Simulation summary

formula  symmetry  functional  surface formation energy calculated within the random-phase approximation (RPA) [J m⁻²]
ThCu₄Zn₂  I4/mmm, no. 139  RPA on RPBE's orbitals, for r²SCAN's lowest face  1.63
HfIn  P4/mmm  RPA on RPBE's orbitals, for r²SCAN+rVV10's lowest face  1.49
Hf₂ZnAl₃  R3̄m, no. 166  RPA on RPBE's orbitals, for r²SCAN's lowest face  1.82
Ba₃In₂O₆  I4/mmm, no. 139  RPA on RPBE's orbitals, for r²SCAN's lowest face  0.75